DFT results

We ran r2SCAN+U on LuMoO4 (C2/c) and found that its electron DOS mass mde is 1.3 m_0, its effective density of states at the conduction band edge at 300 K is 3.8e+19 cm^-3, its energy difference from the first conduction band to the next with the same spin is 0.59 eV, its hole mass is 7.8 m_0, its mh* (DOS) is 11 m_0 and its 300 K effective density of valence-band states NV is 9e+20 cm^-3.